DFT results

We ran HSEsol on the (100) surface of In4GaN5 (space group Imm2) (6.9 Å film) (remark: doubtful: it includes the strain energy of another functional's geometry) and found that its surface energy γ is 1.57 J m-2.

We ran HSE06 on a (001)-oriented NbNa₃Se₄ surface (space group #217) (11.0 Å thick layer) and found that its surface energy γ is 0.18 J m-2.

When a (100)-oriented NiMgO₃ surface (space group #62) (5.1 Å thick layer) is calculated with SevenNet-0 (machine-learned potential), the surface energy γ is 0.81 J m-2.

When the (101) surface of eta-Mn3N2 (space group I4/mmm) (10.9 Å film) is calculated with PET-OMat-S (machine-learned potential) (remark: not the ground state), the surface energy γ is 1.54 J m-2.

When a (100)-oriented Al₃Ag₈ surface (space group #12) (8.8 Å thick layer) is calculated with EAM (force field), the surface energy γ is 1.08 J m-2.

When a (11-20)-oriented ordered Rb₂S₀.₅Se₀.₅ surface (space group #166) (8.3 Å thick layer) is calculated with PBEsol, the surface energy γ is 0.25 J m-2.

We ran r2SCAN+D3(BJ)-ATM+SOC on a (001)-oriented GaLa₂N₃ surface (space group #15) (11.9 Å thick layer) and found that its surface energy γ is 1.54 J m-2.

We ran r2SCAN+D3(BJ)-ATM on the (11-20) surface of Zr2Nb2CN3 (space group R3m) (4.8 Å film) and found that its surface energy γ is 3.05 J m-2.

We ran HISS on a (100)-oriented Mo₂V₇ surface (space group #12) (13.5 Å thick layer) (remark: doubtful: it includes the strain energy of another functional's geometry) and found that its surface energy γ is 2.96 J m-2.

When the (100) surface of Pt3Pd7 (space group C2/m) (6.9 Å film) is calculated with HSE06 (remark: doubtful: it includes the strain energy of another functional's geometry), the surface energy γ is 1.73 J m-2.

We ran PBEsol on a (11-20)-oriented SnAuNiSb surface (space group #156) (6.2 Å thick layer) and found that its surface energy γ is 0.98 J m-2.

We ran PBEsol on a (001)-oriented W₂TaZrC₄ surface (space group #11) (9.0 Å thick layer) and found that its surface energy γ is 1.57 J m-2.

We ran PBEsol on a (001)-oriented TaSi surface (space group #198) (10.0 Å thick layer) and found that its surface energy γ is 2.46 J m-2.

We ran EAM (force field) on a (110)-oriented FeMoTa₂ surface (space group #225) (4.4 Å thick layer) and found that its surface energy γ is 2.17 J m-2.

We ran PET-OMat-S (machine-learned potential) on a (001)-oriented Sn₂Ni₈Sb surface (space group #71) (5.5 Å thick layer) and found that its surface energy γ is 1.75 J m-2.

When the (0001) surface of CsMo3S3 (space group P63/m) (8.8 Å film) is calculated with PET-MAD-S 1.6 (machine-learned potential), the surface energy γ is 0.92 J m-2.